Computed values

| compound | space group | system | method | remark | result |
|---|---|---|---|---|---|
| AlPt2Mg (110) surface | P4/mmm | 10.2 Å film | DFT (r2SCAN) | - | electronic DOS in a window of about ±0.2 eV centered on the Fermi energy 0.368 states/eV per atom |
| Au2Y2Sr2SeS5 | Pm | - | DFT (r2SCAN) | - | computed band gap 0.54 eV |
| Hf3S5Te | P31m | sheet, 2 layers | DFT-LDA | doubtful | E_vac − E_VBM 5.99 eV |
| Mo2TiS3Se3 | Cm | - | DFT-LDA | - | ΔEf -0.97 eV atom⁻¹ |
| Sc8FeCu2 | C2/m | neutral Sc interstitial, 33-atom cell | DFT (r2SCAN) | - | max. displacement of host atoms 1.124 angstrom |
| Al3Ga2PtSc3 | P-62m | - | HSE12 | - | electronic DOS in a window of about ±0.2 eV centered on the Fermi energy 0.173 states/eV per atom |
| AuKCl2 (100) surface | C2/m | 16.3 Å film | DFT (PBEsol) | - | surface energy γ 0.06 J m-2 |
| monoclinic Cu2SiS3 | Cc | (010) surface, 16.6 Å film | HSEsol | doubtful: it includes the strain energy of another functional's geometry | surface energy γ 0.56 J m-2 |